According to r2SCAN+rVV10, Cs2Li2NpSe4 [C2/m, no. 12] has an avg. Bader charge (Cs) of 0.78 e, an avg. Bader charge (Li) of 0.87 e, an avg. Bader charge (Np) of 1.92 e and an avg. Bader charge (Se) of -1.30 e.

According to r2SCAN, double perovskite Ba2LuIrO6 has an avg. Bader charge (Ba) of 1.58 e, an avg. Bader charge (Lu) of 2.16 e, an avg. Bader charge (Ir) of 2.04 e and an avg. Bader charge (O) of -1.23 e.

According to r2SCAN, FrIn3 [I-4m2, no. 119] has an avg. Bader charge (Fr) of 0.69 e and an avg. Bader charge (In) of -0.23 e.

According to r2SCAN+rVV10, AgNiTe4 [P2/m, no. 10] has an avg. Bader charge (Ag) of 0.11 e, an avg. Bader charge (Ni) of 0.10 e and an avg. Bader charge (Te) of -0.05 e.

According to r2SCAN, PdSc3O6 [R-3, no. 148] has an avg. Bader charge (Pd) of 1.24 e, an avg. Bader charge (Sc) of 2.10 e and an avg. Bader charge (O) of -1.26 e.

At the r2SCAN+rVV10 level, CoFeSe2 [P-4m2, no. 115] shows an avg. Bader charge (Co) of 0.50 e, an avg. Bader charge (Fe) of 0.85 e and an avg. Bader charge (Se) of -0.68 e.

At the r2SCAN level, Pb2GdSbO6 [C2/m] shows an avg. Bader charge (Pb) of 1.38 e, an avg. Bader charge (Gd) of 2.17 e, an avg. Bader charge (Sb) of 3.05 e and an avg. Bader charge (O) of -1.33 e.

According to r2SCAN, LaPt2Si3 [I4/mmm, no. 139] has an avg. Bader charge (La) of 1.60 e, an avg. Bader charge (Pt) of -1.56 e and an avg. Bader charge (Si) of 0.51 e.